At the r2SCAN level, alpha-La2WO6 (remark: signs depend on the cell's orientation) shows a SHG tensor component d31 of 0.97 pm/V, a SHG tensor component d32 of 0.76 pm/V and a SHG tensor component d33 of 0.08 pm/V.